DFT results

With linear response in PBEsol, we obtain for Ga3ZnNd (space group #107) a total EPC strength of 0.32.
Calculations on Y8P3S4 (space group #166) (spin-orbit: if heavy) with linear response in r2SCAN yield a total EPC strength of 0.25.
Calculations on OsLa3 (space group #62) with linear response in r2SCAN yield a total EPC strength of 1.43.
With linear response in r2SCAN, we obtain for ZrSc2N2 (space group #71) a total EPC strength of 0.40.
Calculations on NbTi2C (space group #12) with linear response in r2SCAN yield a total EPC strength of 0.661.
With linear response in r2SCAN, we obtain for NiCa3Li (space group #62) (spin-orbit: if heavy) a total EPC strength of 0.17.
Calculations on Ga3Zr2 (space group #43) with linear response in r2SCAN yield a total EPC strength of 0.36.
With linear response in r2SCAN, we obtain for Zr4SiC3 (space group #194) a total EPC strength of 0.49.
With linear response in r2SCAN, we obtain for Zr4HfN (space group #15) a total EPC strength of 0.38.
Calculations on Ti2Sc2N3 (space group #12) with linear response in PBEsol yield a total EPC strength of 0.30.
Calculations on AlB2-type YB2 (space group #191) with linear response in r2SCAN yield a total EPC strength of 0.41.
Calculations on LaMg4Pd (space group Cmcm) (spin-orbit: if heavy) with linear response in r2SCAN yield a total EPC strength of 0.50.
With linear response in r2SCAN, we obtain for AlTi3O (space group #63) a total EPC strength of 0.40.
Calculations on MoB3 (space group #166) with linear response in r2SCAN yield a total EPC strength of 0.24.
Calculations on Ti4CN3 (space group R-3m) with linear response in r2SCAN yield a total EPC strength of 0.60.
With linear response in r2SCAN, we obtain for Sc5Si3 (space group #193) a total EPC strength of 0.28.
With linear response in r2SCAN, we obtain for Cr2V3B6 (space group #65) a total EPC strength of 0.39.
Calculations on Cu3SrAs2 (space group #12) with linear response in r2SCAN yield a total EPC strength of 0.43.
With linear response in r2SCAN, we obtain for InCu2Sr2 (space group #71) a total EPC strength of 0.34.
Calculations on ZrSc4N4 (space group #87) with linear response in PBEsol yield a total EPC strength of 0.25.
With linear response in r2SCAN, we obtain for Sc2Si3 (space group #43) a total EPC strength of 0.36.
With linear response in r2SCAN, we obtain for ZrSc5N6 (space group #12) a total EPC strength of 0.23.
Calculations on Ni6Pr12Ge (space group #204) with linear response in PBEsol yield a total EPC strength of 0.89.
Calculations on Ga4Cu4Zr3 (space group #71) with linear response in r2SCAN yield a total EPC strength of 0.28.